First-principles data

crystal  space group  theory  result  experiment
InGa<sub>4</sub>As<sub>5</sub>  R3m  HSEsol  calculated minimum direct energy gap 0.757 eV  Ga0.8In0.2As (alloy, F-43m): band gap 1.13 eV (film, 300 K, direct; epitaxial single crystal on (100) GaAs, n = 1e17-1e18 cm-3, electroreflectance)
Mn<sub>2</sub>AlSb  P2<sub>1</sub>  SevenNet-0 (machine-learned potential)  G<sub>VRH</sub> 45.73 GPa; isotropic Young's modulus in the Voigt–Reuss–Hill (VRH) scheme 114.7 GPa  -
Al4GaAsSb4  Cm  r²SCAN  cell volume per atom 28.1 A^3/atom  -
4H-PbI<sub>2</sub>  -  LDA  harmonic average of the effective mass of holes over crystal directions 1.032 m_e  -